DFT results

δ-WN (space group P6̄m2), Zn(W), 1 in 18; r2SCAN meta-GGA; density of states N(E) averaged over approximately EF ± 0.4 eV: 0.430 states/eV per atom